First-principles data

r²SCAN predicts that infinite-layer FeBaO₂ has a ρ of 5.99 g cm⁻³, an energy relative to the most stable decomposition products of 92 meV per atom, a cohesive energy of 5.23 eV per atom and a density of states at the Fermi level of 0.02 per eV per atom.

r2SCAN+rVV10 predicts that monoclinic ZrCr₂Te₄ in Cm, no. 8 has a ρ of 6.40 g cm⁻³, an energy relative to the most stable decomposition products of 36 meV per atom, a cohesive energy of 4.00 eV per atom and a density of states at the Fermi level of 0.37 per eV per atom.

GGA-PBEsol gives monoclinic KSbS₂ in P2₁/c, no. 14 a ρ of 3.21 g cm⁻³ and an energy relative to the most stable decomposition products of 34 meV per atom. As measured, KSbS2 (monoclinic, C2/c) has a density of 3.26 g/cm³ (X-ray density).

rev-vdW-DF2 gives hexagonal Cu₃As in P6₃/mmc, no. 194 a ρ of 7.88 g cm⁻³, an energy relative to the most stable decomposition products of 120 meV per atom and a density of states at the Fermi level of 0.13 per eV per atom. Measurements on Cu3As (hexagonal) find a density of 8 g/cm³.

r²SCAN predicts that monoclinic SnCrF₇ in P2₁/c, no. 14 has a ρ of 4.45 g cm⁻³, an energy relative to the most stable decomposition products of 27 meV per atom and a cohesive energy of 4.24 eV per atom.

r²SCAN gives monoclinic GaZn₃RbS₅ in C2, no. 5 a ρ of 3.79 g cm⁻³, an energy relative to the most stable decomposition products of 0 meV per atom and a cohesive energy of 3.37 eV per atom.

r²SCAN predicts that orthorhombic Ir₄Th₃Si₄ in Immm, no. 71 has a ρ of 12.47 g cm⁻³, an energy relative to the most stable decomposition products of -30 meV per atom, a cohesive energy of 7.06 eV per atom and a density of states at the Fermi level of 0.63 per eV per atom.

r2SCAN+D4 gives tetragonal V₂O₅ in I4/m, no. 87 a ρ of 2.92 g cm⁻³. Experimentally, V2O5 (α, Pmmn) has a density of 3.4 g/cm³.

r2SCAN+rVV10 predicts that trigonal AlPdTe₂ in P3̄m1, no. 164 has a ρ of 5.89 g cm⁻³, a cohesive energy of 3.69 eV per atom and a density of states at the Fermi level of 0.287 per eV per atom.

r2SCAN+rVV10 predicts that orthorhombic In₂BiO₃F₃ in Pbcm, no. 57 has a ρ of 7.62 g cm⁻³, an energy relative to the most stable decomposition products of 30 meV per atom and a cohesive energy of 4.34 eV per atom.

r2SCAN+rVV10 gives orthorhombic GaTlCl₆ in P2₁2₁2, no. 18 a ρ of 3.47 g cm⁻³, an energy relative to the most stable decomposition products of 31 meV per atom and a cohesive energy of 2.78 eV per atom.

r²SCAN predicts that orthorhombic PtPd₂Nb in Pmn2₁, no. 31 has a ρ of 13.51 g cm⁻³, an energy relative to the most stable decomposition products of -12 meV per atom, a cohesive energy of 5.65 eV per atom and a density of states at the Fermi level of 0.43 per eV per atom.